At the PBE level, monoclinic FeOCl (P2/c) (under uniaxial strain of -1.5% in the [100] direction) shows a maximum local spin moment of 3.644 Bohr magnetons.
At the LDA level, orthorhombic MnSe (Pmc21) shows a maximum local spin moment of 3.737 Bohr magnetons.
At the SCAN level, FeCoF4 (Cmmm) (-0.8% uniaxial strain along [010]) shows a maximum local spin moment of 3.694 Bohr magnetons.
According to PBE+U, Mn9Ag2CuO16 (C222) has a maximum local spin moment of 4.570 Bohr magnetons.
At the vdW-DF-C09 level, hexagonal Co3Zn2O8 (P63mc) ((0001) plane strained biaxially by +1%) shows a maximum local spin moment of 0.631 Bohr magnetons.
According to PBE+U, triclinic BaFe2N2O8 (P1) has a maximum local spin moment of 3.720 Bohr magnetons.
At the PBE+U level, Cs2LiGdCl6 (Fm-3m) shows a maximum local spin moment of 6.850 Bohr magnetons.
According to rSCAN, orthorhombic MnCoF2Cl2 (Cmmm) has a maximum local spin moment of 4.502 Bohr magnetons.